Computed values

CaPd4Zn2In (R-3m) by r²SCAN => interband imaginary permittivity ε″ at 0.5 eV 52, interband imaginary permittivity ε″ at 0.75 eV 20, interband imaginary permittivity ε″ at 1 eV 15, interband imaginary permittivity ε″ at 1.25 eV 14, interband imaginary permittivity ε″ at 1.5 eV 9.6, interband imaginary permittivity ε″ at 2 eV 7.8
GaNi2Ta2 (Cmmm) by r²SCAN => interband imaginary permittivity ε″ at 3 eV 17, interband imaginary permittivity ε″ at 5 eV 13
Ba2FeInO6 (P4/mmm) by r2SCAN+U => interband imaginary permittivity ε″ at 3 eV 5.9, interband imaginary permittivity ε″ at 5 eV 0.65
AlPd6Sn (P4/mmm) by r²SCAN => interband imaginary permittivity ε″ at 3 eV 12, interband imaginary permittivity ε″ at 5 eV 5.8
CuO2Pd (Pmmm) by r2SCAN+U => interband imaginary permittivity ε″ at 0.5 eV 0.18, interband imaginary permittivity ε″ at 0.75 eV 0.48, interband imaginary permittivity ε″ at 1 eV 2.1, interband imaginary permittivity ε″ at 1.25 eV 1.7, interband imaginary permittivity ε″ at 1.5 eV 9.9, interband imaginary permittivity ε″ at 2 eV 9.6
Hf4NbAl3 (P4/mmm) by r²SCAN => interband imaginary permittivity ε″ at 3 eV 20, interband imaginary permittivity ε″ at 5 eV 7.3
AgCa2 (P-62m) by r²SCAN => interband imaginary permittivity ε″ at 3 eV 2.3, interband imaginary permittivity ε″ at 5 eV 2.8
CuLa2Pt4Sn3 (P-4m2) by r²SCAN => interband imaginary permittivity ε″ at 3 eV 7.9, interband imaginary permittivity ε″ at 5 eV 7.5
Al3Ni2Pd (P4/mmm) by r²SCAN => interband imaginary permittivity ε″ at 3 eV 13, interband imaginary permittivity ε″ at 5 eV 8.3
PaS6Sn2Tl2 (C2/m) by r2SCAN+rVV10 => interband imaginary permittivity ε″ at 0.5 eV 4.1, interband imaginary permittivity ε″ at 0.75 eV 0.42, interband imaginary permittivity ε″ at 1 eV 0.19, interband imaginary permittivity ε″ at 1.25 eV 0.98, interband imaginary permittivity ε″ at 1.5 eV 2.1, interband imaginary permittivity ε″ at 2 eV 4.6
Cr2Ni9Zn (P4/mmm) by r²SCAN => interband imaginary permittivity ε″ at 0.5 eV 86, interband imaginary permittivity ε″ at 0.75 eV 63, interband imaginary permittivity ε″ at 1 eV 55, interband imaginary permittivity ε″ at 1.25 eV 49, interband imaginary permittivity ε″ at 1.5 eV 49, interband imaginary permittivity ε″ at 2 eV 33
Au2PdPt (R3m) by r²SCAN => interband imaginary permittivity ε″ at 0.5 eV 54, interband imaginary permittivity ε″ at 0.75 eV 43, interband imaginary permittivity ε″ at 1 eV 34, interband imaginary permittivity ε″ at 1.25 eV 29, interband imaginary permittivity ε″ at 1.5 eV 24, interband imaginary permittivity ε″ at 2 eV 20
Sr2Pt4BiSb3 (P-4m2) by r²SCAN => interband imaginary permittivity ε″ at 0.5 eV 88, interband imaginary permittivity ε″ at 0.75 eV 36, interband imaginary permittivity ε″ at 1 eV 23, interband imaginary permittivity ε″ at 1.25 eV 24, interband imaginary permittivity ε″ at 1.5 eV 19, interband imaginary permittivity ε″ at 2 eV 13
AuRu2Y4 (R-3m) by r²SCAN => interband imaginary permittivity ε″ at 0.5 eV 50, interband imaginary permittivity ε″ at 0.75 eV 44, interband imaginary permittivity ε″ at 1 eV 38, interband imaginary permittivity ε″ at 1.25 eV 27, interband imaginary permittivity ε″ at 1.5 eV 32, interband imaginary permittivity ε″ at 2 eV 18
La6Mg5Y (Cmmm) by r²SCAN => interband imaginary permittivity ε″ at 3 eV 9.2, interband imaginary permittivity ε″ at 5 eV 3.6
Zr4Cu3As8 (P-4m2) by r²SCAN => interband imaginary permittivity ε″ at 3 eV 17, interband imaginary permittivity ε″ at 5 eV 10